Computed values

formula; space group; system; functional; remark; result
Cu (111), bare; -; "reaction SiH2I2 → SiH2I* + I* at a full inhibitor layer of aniline (bound by aniline → C6H6N* + ½ H2; 5.4 per nm²), less one molecule per cell,, 1.48 nm² cell, gas at 10 Pa"; transition-state theory on r2SCAN+rVV10; "not checked against measurements; from a constrained structure, not a true saddle; the product can fall back, so it assumes a further step that takes 1 s; the top may be a constrained point on the way into the layer; with estimated vibrations"; "log10 of the net rate per site in s⁻¹ at 250 °C, for this reaction in the absence of competing ones -8.0; log10 of the net rate per site in s⁻¹ at 400 °C, for this reaction in the absence of competing ones -9.0; log10 of the net rate per site in s⁻¹ at 550 °C, for this reaction in the absence of competing ones -9.5"
CH3CH2CH2CH3 on the Ru/Si-terminated CsCl-type RuSi(110) surface; -; -; r2SCAN+rVV10//rev-vdW-DF2; the same calculation in rev-vdW-DF2 missed its lab check; "ΔE_ads (negative for stable adsorption) -0.55 eV; formation energy w.r.t. CH4(g) + H2(g) 1.67 eV"
pseudomorphic Co film on Fe(110); -; -; GGA-PBEsol; "the same calculation in r2SCAN+rVV10 missed its lab check on wetting; a layer relaxed to another structure in this method"; "energy cost per atom of growing monolayer 2 from strain-free bulk metal 0.10 eV; energy cost per atom of growing monolayer 3 from strain-free bulk metal 0.08 eV"
rutile TiO2; P4_2/mnm; O vacancy (V_O), charge +1, spin 1/2, about Cs symmetry, nucleus: Ti with 6 O at 1.99 to 2.05 Å, with the most spin; r2SCAN on HSE06 geometries; "the defect's images may have set the spin's place; its structure isn't quite that of the measured centre"; N↑ − N↓ in the atom's Voronoi cell 0.500 electrons
bond scission in a free CoCl2(PH3) molecule to form CoCl2 and PH3; -; -; CCSD(T)//ωB97X-D3(BJ); not checked against measurements; bond dissociation energy (BDE) at 0 K 0.67 eV
isolated neutral Ag–Te diatomic system; -; lowest electronic state found, relative to the separate atoms; scalar-relativistic ωB97M-V; not checked against measurements; "E_int at R = 0.8 Å 684.6 eV; E_int at R = 0.9 Å 435.0 eV; E_int at R = 1 Å 279.5 eV; E_int at R = 1.1 Å 178.4 eV; E_int at R = 1.2 Å 113.6 eV; E_int at R = 1.3 Å 72.74 eV"
bare α-Al2O3(0001); -; "C atom (bonded to H and 2 C; C-C 1.39 to 1.40 Å) of intact adsorbed ZrCp(NMe2)3, coverage 0.73 per nm²"; r2SCAN+rVV10; "partly dissociated, with a bond stretched by over 18%; at best metastable, as a reacted form is lower"; "interatomic distance between bonded C and H atoms 1.08 Å; Δz above the uppermost heavy atom of the adsorbate-free surface 3.6 Å"
splitting of a free SnFCl3 molecule into neutral SnCl3 and F fragments; -; -; ωB97M-V//ωB97X-D3(BJ); not checked against measurements; bond dissociation energy (BDE) at 0 K 4.60 eV
amorphous In-Ga-Zn oxide (In:Ga:Zn = 5:1:6); -; O atom (bonded to 1 In and 2 Zn at 1.90 to 2.22 Å), defect-free, quenched sample 4; HSE06 on r2SCAN geometries; "such values missed their lab check; a learned potential made the glass"; ¹⁷O quadrupole coupling C_Q (eQV_zz/h) -3.43 MHz
amorphous In-Ga oxide (In:Ga = 1:1); -; "In atom (neighbours O at 2.05, 2.05, 2.12, 2.19 and 2.20 Å; nearest metal Ga at 3.13 Å; 2.35 Å from the defect) at an O vacancy (charge +1; the missing O was bonded to 1 In and 2 Ga; nearest metals Ga at 1.8 Å, Ga at 1.9 Å, In at 2.3 Å, In at 3.5 Å and Ga at 3.6 Å)"; HSE06 on r2SCAN geometries; "not checked against measurements; a learned potential made the glass; this method's Ga and In couplings were 30 to 70% too small in two measured radicals; the isotropic part lacks core polarization; this form is never the stable one in HSE06"; "Fermi contact term for ¹¹⁵In -20.0 MHz; ¹¹⁵In hyperfine interaction along the principal axis of weakest coupling -13.1 MHz; ¹¹⁵In hyperfine interaction along the principal axis of second-strongest coupling -23.0 MHz; largest-magnitude principal value of the ¹¹⁵In hyperfine tensor -23.9 MHz"
Langmuir-Hinshelwood step O* + C5H5* → OH* + cyclo[CCHCHCHCH]* on the (111) facet of Ni; -; -; r2SCAN+rVV10//rev-vdW-DF2; the same calculation in rev-vdW-DF2 missed its lab check; barrier height from the separately adsorbed reactants 1.34 eV
(OH + H)/Si(100)-(2×1) (one pair per dimer, all OH on one side of the row); -; "O atom (in C3H6O2; bonded to C, and to Si of the surface) of reacted EtCOOH (inserted into a surface Si-Si bond), coverage 0.85 per nm²"; r2SCAN on r2SCAN+rVV10 geometries; other products may be lower; "Bader charge on O in the ground state -1.41 e; Bader atomic charge q(O) in the core-hole final state, hole charge counted -0.82 e; increase in the adsorbate's Bader electron population with the core hole (an overestimate of the charge transfer) 0.31"